Simulation summary

Y2S in P4/nmm; r2SCAN+rVV10; mean atoms-in-molecules (AIM) basin volume for Y 23.9 Å³; mean atoms-in-molecules (AIM) basin volume for S 26.8 Å³
HfVCr in Imma, no. 74; r2SCAN; mean atoms-in-molecules (AIM) basin volume for Hf 15.9 Å³; mean atoms-in-molecules (AIM) basin volume for V 15.0 Å³; mean atoms-in-molecules (AIM) basin volume for Cr 17.0 Å³
Ca<sub>4</sub>Ag<sub>5</sub>Ge<sub>3</sub> in Cm, no. 8; r2SCAN; mean atoms-in-molecules (AIM) basin volume for Ca 14.3 Å³; mean atoms-in-molecules (AIM) basin volume for Ag 25.5 Å³; mean atoms-in-molecules (AIM) basin volume for Ge 25.8 Å³
BiTi<sub>4</sub>S<sub>8</sub> in C2, no. 5; r2SCAN; mean atoms-in-molecules (AIM) basin volume for Bi 22.2 Å³; mean atoms-in-molecules (AIM) basin volume for Ti 9.3 Å³; mean atoms-in-molecules (AIM) basin volume for S 27.3 Å³
Cs<sub>2</sub>KBP<sub>2</sub> in C2/m, no. 12; r2SCAN+rVV10; mean atoms-in-molecules (AIM) basin volume for Cs 41.5 Å³; mean atoms-in-molecules (AIM) basin volume for K 22.9 Å³; mean atoms-in-molecules (AIM) basin volume for B 19.3 Å³; mean atoms-in-molecules (AIM) basin volume for P 39.9 Å³
Nb<sub>3</sub>SI<sub>4</sub>Br<sub>3</sub> in P3m1, no. 156; r2SCAN+rVV10; mean atoms-in-molecules (AIM) basin volume for Nb 14.5 Å³; mean atoms-in-molecules (AIM) basin volume for S 26.1 Å³; mean atoms-in-molecules (AIM) basin volume for I 38.0 Å³; mean atoms-in-molecules (AIM) basin volume for Br 31.3 Å³
Mg<sub>6</sub>MnSe<sub>8</sub> in Fm-3m, no. 225; r2SCAN; mean atoms-in-molecules (AIM) basin volume for Mg 6.0 Å³; mean atoms-in-molecules (AIM) basin volume for Mn 10.6 Å³; mean atoms-in-molecules (AIM) basin volume for Se 34.1 Å³
CuAgZn in Imm2, no. 44; r2SCAN; mean atoms-in-molecules (AIM) basin volume for Cu 12.7 Å³; mean atoms-in-molecules (AIM) basin volume for Ag 17.0 Å³; mean atoms-in-molecules (AIM) basin volume for Zn 12.5 Å³
SrPbI<sub>4</sub> in P2/m, no. 10; r2SCAN+rVV10; mean atoms-in-molecules (AIM) basin volume for Sr 20.4 Å³; mean atoms-in-molecules (AIM) basin volume for Pb 27.0 Å³; mean atoms-in-molecules (AIM) basin volume for I 53.2 Å³
Pu2C3-type Gd<sub>2</sub>C<sub>3</sub>; r2SCAN; mean atoms-in-molecules (AIM) basin volume for Gd 16.7 Å³; mean atoms-in-molecules (AIM) basin volume for C 13.1 Å³
Ba<sub>4</sub>InBi<sub>8</sub> in Pmm2, no. 25; r2SCAN+rVV10; mean atoms-in-molecules (AIM) basin volume for Ba 29.4 Å³; mean atoms-in-molecules (AIM) basin volume for In 28.2 Å³; mean atoms-in-molecules (AIM) basin volume for Bi 41.0 Å³
C15 LuRh<sub>2</sub>; r2SCAN; mean atoms-in-molecules (AIM) basin volume for Lu 14.1 Å³; mean atoms-in-molecules (AIM) basin volume for Rh 18.4 Å³
Ac<sub>2</sub>NpO<sub>6</sub> in Pnnm, no. 58; r2SCAN+U; mean atoms-in-molecules (AIM) basin volume for Ac 24.4 Å³; mean atoms-in-molecules (AIM) basin volume for Np 14.2 Å³; mean atoms-in-molecules (AIM) basin volume for O 18.0 Å³
Pd(NH<sub>3</sub>)<sub>4</sub>Cl<sub>2</sub>·4NH<sub>3</sub> in P2<sub>1</sub>/c, no. 14; r2SCAN+rVV10; mean atoms-in-molecules (AIM) basin volume for Pd 23.3 Å³; mean atoms-in-molecules (AIM) basin volume for N 17.4 Å³; mean atoms-in-molecules (AIM) basin volume for H 3.6 Å³; mean atoms-in-molecules (AIM) basin volume for Cl 32.8 Å³
Er<sub>3</sub>FeGe<sub>3</sub> in Cmcm, no. 63; r2SCAN; mean atoms-in-molecules (AIM) basin volume for Er 17.1 Å³; mean atoms-in-molecules (AIM) basin volume for Fe 18.1 Å³; mean atoms-in-molecules (AIM) basin volume for Ge 24.5 Å³
CrSnS<sub>3</sub> in R-3, no. 148; r2SCAN+rVV10; mean atoms-in-molecules (AIM) basin volume for Cr 9.7 Å³; mean atoms-in-molecules (AIM) basin volume for Sn 19.4 Å³; mean atoms-in-molecules (AIM) basin volume for S 25.2 Å³
Ca<sub>2</sub>RhTaO<sub>6</sub> in P2<sub>1</sub>/c, no. 14; r2SCAN; mean atoms-in-molecules (AIM) basin volume for Ca 11.3 Å³; mean atoms-in-molecules (AIM) basin volume for Rh 11.7 Å³; mean atoms-in-molecules (AIM) basin volume for Ta 8.9 Å³; mean atoms-in-molecules (AIM) basin volume for O 12.3 Å³
ReTe<sub>2</sub> in P-1, no. 2; r2SCAN+rVV10; mean atoms-in-molecules (AIM) basin volume for Re 16.7 Å³; mean atoms-in-molecules (AIM) basin volume for Te 30.6 Å³
Co2TaS3 in P21/m; r2SCAN+rVV10; mean atoms-in-molecules (AIM) basin volume for Co 11.4 Å³; mean atoms-in-molecules (AIM) basin volume for Ta 12.4 Å³; mean atoms-in-molecules (AIM) basin volume for S 23.3 Å³
MgAs4 in P41212; r2SCAN; mean atoms-in-molecules (AIM) basin volume for Mg 6.7 Å³; mean atoms-in-molecules (AIM) basin volume for As 27.7 Å³
YCoIn<sub>4</sub>Ga in P4/mmm, no. 123; r2SCAN; mean atoms-in-molecules (AIM) basin volume for Y 16.3 Å³; mean atoms-in-molecules (AIM) basin volume for Co 15.4 Å³; mean atoms-in-molecules (AIM) basin volume for In 23.0 Å³; mean atoms-in-molecules (AIM) basin volume for Ga 23.5 Å³
Cs<sub>2</sub>Ce<sub>2</sub>O<sub>5</sub> in C2/m, no. 12; r2SCAN; mean atoms-in-molecules (AIM) basin volume for Cs 38.0 Å³; mean atoms-in-molecules (AIM) basin volume for Ce 18.7 Å³; mean atoms-in-molecules (AIM) basin volume for O 19.5 Å³
NpCr<sub>2</sub>Ge<sub>2</sub> in Immm, no. 71; r2SCAN; mean atoms-in-molecules (AIM) basin volume for Np 21.7 Å³; mean atoms-in-molecules (AIM) basin volume for Cr 13.8 Å³; mean atoms-in-molecules (AIM) basin volume for Ge 21.3 Å³
PuSb<sub>4</sub>O<sub>12</sub> in Im-3, no. 204; r2SCAN+U; mean atoms-in-molecules (AIM) basin volume for Pu 14.3 Å³; mean atoms-in-molecules (AIM) basin volume for Sb 9.0 Å³; mean atoms-in-molecules (AIM) basin volume for O 14.1 Å³
Pd<sub>9</sub>AgZn<sub>2</sub> in P4/mmm, no. 123; r2SCAN; mean atoms-in-molecules (AIM) basin volume for Pd 15.6 Å³; mean atoms-in-molecules (AIM) basin volume for Ag 14.9 Å³; mean atoms-in-molecules (AIM) basin volume for Zn 11.1 Å³
C<sub>15</sub>H<sub>12</sub>Cl<sub>2</sub>N<sub>2</sub>O<sub>2</sub> in P-1, no. 2; r2SCAN+rVV10; mean atoms-in-molecules (AIM) basin volume for C 9.5 Å³; mean atoms-in-molecules (AIM) basin volume for H 6.1 Å³; mean atoms-in-molecules (AIM) basin volume for O 15.8 Å³; mean atoms-in-molecules (AIM) basin volume for N 13.1 Å³; mean atoms-in-molecules (AIM) basin volume for Cl 31.0 Å³
HfRh<sub>6</sub>Al<sub>5</sub> in Cmmm, no. 65; r2SCAN; mean atoms-in-molecules (AIM) basin volume for Hf 11.6 Å³; mean atoms-in-molecules (AIM) basin volume for Rh 21.2 Å³; mean atoms-in-molecules (AIM) basin volume for Al 5.7 Å³
ordered YIn<sub>1.5</sub>Ga<sub>1.5</sub> in Pmmm, no. 47; r2SCAN; mean atoms-in-molecules (AIM) basin volume for Y 16.3 Å³; mean atoms-in-molecules (AIM) basin volume for In 24.9 Å³; mean atoms-in-molecules (AIM) basin volume for Ga 22.6 Å³
GeAs<sub>2</sub>Te<sub>4</sub> in R-3m, no. 166; r2SCAN+rVV10; mean atoms-in-molecules (AIM) basin volume for Ge 19.5 Å³; mean atoms-in-molecules (AIM) basin volume for As 20.9 Å³; mean atoms-in-molecules (AIM) basin volume for Te 32.8 Å³
La<sub>2</sub>PtAu<sub>3</sub>Sn<sub>4</sub> in P-4m2, no. 115; r2SCAN; mean atoms-in-molecules (AIM) basin volume for La 24.2 Å³; mean atoms-in-molecules (AIM) basin volume for Pt 25.2 Å³; mean atoms-in-molecules (AIM) basin volume for Au 26.4 Å³; mean atoms-in-molecules (AIM) basin volume for Sn 22.1 Å³
bayerite Al(OH)<sub>3</sub> in P2<sub>1</sub>/c, no. 14; r2SCAN+rVV10; mean atoms-in-molecules (AIM) basin volume for Al 3.2 Å³; mean atoms-in-molecules (AIM) basin volume for O 13.7 Å³; mean atoms-in-molecules (AIM) basin volume for H 1.8 Å³
WAl<sub>2</sub> in Cmcm, no. 63; r2SCAN; mean atoms-in-molecules (AIM) basin volume for W 29.5 Å³; mean atoms-in-molecules (AIM) basin volume for Al 7.8 Å³